Simulation summary

formula	symmetry	system	method	remark	thermoelectric power at 600 K and a carrier density of 1e+18 cm⁻³ [uV/K]	thermoelectric power at 600 K and a carrier density of 1e+19 cm⁻³ [uV/K]	thermoelectric power at 600 K and a carrier density of 1e+20 cm⁻³ [uV/K]	thermoelectric power at 600 K and a carrier density of 1e+21 cm⁻³ [uV/K]
As4 Cd1 Ge1 In2	I-42m	holes	r2SCAN + SOC	The undoped crystal's own electrons and holes change the coefficient by 10 μV/K or more up to 10¹⁸ per cm³ at 300 K, up to 10¹⁹ at 600 K and up to 10¹⁹ at 900 K, and the second set's often at heavier doping and lower temperature too. Those values, of which some even have their sign reversed, hang on the gap, and on giving electrons and holes the same relaxation time. r2SCAN usually makes a gap too narrow. HSE06 gives these bands a gap of 0.44 eV	-47	271	187	78
O6 Sb1 Sc1 Ti1	P-31c	holes	HSE06 + SOC	-	822	624	426	234
Ba4 O10 Ti3	Fmm2	holes	HSE06 + SOC	-	811	613	414	213
silver permanganate	P2$_1$/c	holes	r2SCAN + SOC	The undoped crystal's own electrons and holes change the coefficient by 10 μV/K or more up to 10¹⁸ per cm³ at 600 K and up to 10²⁰ at 900 K, and the second set's often at heavier doping and lower temperature too. Those values hang on the gap, and on giving electrons and holes the same relaxation time. r2SCAN usually makes a gap too narrow. HSE06 gives these bands a gap of 1.41 eV	505	518	325	135